Calculated properties

Calculations on wurtzite ZnS with HSE06, without spin-orbit coupling yield a calculated photodiode E<sub>g</sub> of 3.35 eV.
Calculations on Sr<sub>3</sub>Ga<sub>3</sub>N<sub>5</sub> [P-1] (wavelength: 470, thickness: 400, diameter: 20, bias: 0.8, gap: HSE06, bands: semilocal) with HSE06, with r2SCAN's spin-orbit correction yield a calculated photodiode E<sub>g</sub> of 2.56 eV.
With HSE06, with r2SCAN's spin-orbit correction, we obtain for Mg2In2Se5 [P-3m1] a calculated photodiode E<sub>g</sub> of 1.32 eV.
With HSE06, with r2SCAN's spin-orbit correction, we obtain for PbBi<sub>2</sub>Se<sub>4</sub> [R-3m] (wavelength: 780, thickness: 2500, diameter: 30, bias: 5, gap: HSE06, bands: semilocal, permittivity: 33.3) (remark: with an input set by hand) a calculated photodiode E<sub>g</sub> of 0.27 eV.
Calculations on SrGa2Br6 [R3] with HSE06, with r2SCAN's spin-orbit correction yield a calculated photodiode E<sub>g</sub> of 4.16 eV.
With HSE06, without spin-orbit coupling, we obtain for Al<sub>3</sub>BC<sub>3</sub> [P6<sub>3</sub>/mmc] a calculated photodiode E<sub>g</sub> of 2.62 eV.
With HSE06, with r2SCAN's spin-orbit correction, we obtain for chalcopyrite ZnSiAs<sub>2</sub> [I-42d] a calculated photodiode E<sub>g</sub> of 1.69 eV.
Calculations on K<sub>2</sub>CdGeS<sub>4</sub> [I-42m] with HSE06, with r2SCAN's spin-orbit correction yield a calculated photodiode E<sub>g</sub> of 3.71 eV.
With G0W0 from r2SCAN, with r2SCAN's spin-orbit correction, we obtain for ScGaO<sub>3</sub> [P6<sub>3</sub>cm] (wavelength: 193, thickness: 2000, diameter: 50, bias: 3, gap: G0W0, bands: semilocal) a calculated photodiode E<sub>g</sub> of 5.52 eV.
Calculations on KPaO3 [Pm-3m] with HSE06, with r2SCAN's spin-orbit correction yield a calculated photodiode E<sub>g</sub> of 4.34 eV.
Calculations on Y<sub>3</sub>ScS<sub>6</sub> [P2<sub>1</sub>/m] with HSE06, with r2SCAN's spin-orbit correction yield a calculated photodiode E<sub>g</sub> of 1.81 eV.
Calculations on PbTeO<sub>3</sub> [P4<sub>1</sub>] with HSE06, with r2SCAN's spin-orbit correction yield a calculated photodiode E<sub>g</sub> of 3.62 eV.
With HSE06, with r2SCAN's spin-orbit correction, we obtain for Sc<sub>3</sub>MoN<sub>4</sub> [I-43m] (wavelength: 355, thickness: 2000, diameter: 80, bias: 5, gap: HSE06, bands: semilocal) a calculated photodiode E<sub>g</sub> of 1.61 eV.
With HSE06, with r2SCAN's spin-orbit correction, we obtain for Ge<sub>2</sub>WO<sub>5</sub> [P2<sub>1</sub>/c] a calculated photodiode E<sub>g</sub> of 3.18 eV.
With HSE06, without spin-orbit coupling, we obtain for CaCu<sub>2</sub>O<sub>4</sub> [I4<sub>1</sub>/a] (wavelength: 670, thickness: 2500, diameter: 30, bias: 5, gap: HSE06, bands: semilocal) a calculated photodiode E<sub>g</sub> of 2.27 eV.
Calculations on SnP<sub>2</sub>S<sub>6</sub> [R3] with HSE06, with r2SCAN's spin-orbit correction yield a calculated photodiode E<sub>g</sub> of 2.16 eV.
With HSE06, with r2SCAN's spin-orbit correction, we obtain for CdGa<sub>4</sub>Sb<sub>4</sub>Se [R3m] (wavelength: 940, thickness: 600, diameter: 5, bias: 1.2, gap: HSE06, bands: hse06, hole mobility: 45) (remark: with an input set by hand) a calculated photodiode E<sub>g</sub> of 0.59 eV.
Calculations on Cs2Se [Pnma] (wavelength: 230, thickness: 2000, diameter: 80, bias: 5, gap: HSE06, bands: semilocal) with HSE06, with r2SCAN's spin-orbit correction yield a calculated photodiode E<sub>g</sub> of 3.00 eV.
Calculations on Ba<sub>3</sub>Ca<sub>3</sub>Sb<sub>2</sub>N<sub>2</sub> [P6<sub>3</sub>/mmc] with HSE06, with r2SCAN's spin-orbit correction yield a calculated photodiode E<sub>g</sub> of 1.32 eV.
With HSE06, with r2SCAN's spin-orbit correction, we obtain for SnS2 [R-3m] a calculated photodiode E<sub>g</sub> of 2.27 eV.
With HSE06, with r2SCAN's spin-orbit correction, we obtain for orthorhombic ZnSnN2 [Pna21] a calculated photodiode E<sub>g</sub> of 1.34 eV.
Calculations on Zn2Ge3O8 [C2/m] with HSE06, with r2SCAN's spin-orbit correction yield a calculated photodiode E<sub>g</sub> of 4.16 eV.
With HSE06, without spin-orbit coupling, we obtain for MgZnS2 [P-4m2] a calculated photodiode E<sub>g</sub> of 3.76 eV.
With HSE06, with r2SCAN's spin-orbit correction, we obtain for zircon-type ZrSiO<sub>4</sub> a calculated photodiode E<sub>g</sub> of 6.45 eV.
With HSE06, with r2SCAN's spin-orbit correction, we obtain for K2Te [Fm-3m] (wavelength: 850, thickness: 1500, diameter: 20, bias: 2, gap: HSE06, bands: hse06) a calculated photodiode E<sub>g</sub> of 2.79 eV.
Calculations on defect chalcopyrite ZnIn<sub>2</sub>Te<sub>4</sub> with HSE06, with r2SCAN's spin-orbit correction yield a calculated photodiode E<sub>g</sub> of 1.46 eV.
Calculations on ZnIn<sub>2</sub>GeN<sub>4</sub> [I-42m] with HSE06, with r2SCAN's spin-orbit correction yield a calculated photodiode E<sub>g</sub> of 1.54 eV.
With HSE06, with r2SCAN's spin-orbit correction, we obtain for Ba<sub>2</sub>ZnO<sub>3</sub> [C2/c] a calculated photodiode E<sub>g</sub> of 4.41 eV.
Calculations on BaSr<sub>2</sub>O<sub>3</sub> [Immm] (wavelength: 248, thickness: 2000, diameter: 80, bias: 5, gap: HSE06, bands: semilocal) with HSE06, with r2SCAN's spin-orbit correction yield a calculated photodiode E<sub>g</sub> of 3.90 eV.
Calculations on Ca<sub>2</sub>Ge<sub>3</sub>O<sub>8</sub> [C2/m] with HSE06, with r2SCAN's spin-orbit correction yield a calculated photodiode E<sub>g</sub> of 5.06 eV.
Calculations on irarsite (IrAsS) [P2<sub>1</sub>3] (wavelength: 405, thickness: 2000, diameter: 20, bias: 3, gap: HSE06, bands: semilocal) with HSE06, with r2SCAN's spin-orbit correction yield a calculated photodiode E<sub>g</sub> of 2.34 eV.
With HSE06, with r2SCAN's spin-orbit correction, we obtain for BaGeTeO<sub>6</sub> [P312] (wavelength: 355, thickness: 2000, diameter: 50, bias: 3, gap: HSE06, bands: semilocal) a calculated photodiode E<sub>g</sub> of 5.06 eV.